{"formula": "zinc-blende gallium arsenide", "sg": "No. 216", "case": "Cr_Ga center, charge 0, spin 3/2, about C3v symmetry, nucleus: As with 4 Ga at 2.45 to 2.46 Å, 6.18 Å from the atom with the most spin, mean of 6 alike", "xc": "r2SCAN on HSE06 geometries", "remark": "the isotropic part lacks core polarization; in a test radical the isotropic part was over 25% off the all-electron value", "⁷⁵As isotropic hyperfine coupling constant a_iso [MHz]": -1.43, "axial hyperfine interaction parameter b for ⁷⁵As (where A∥ = a + 2b) [MHz]": -2.16}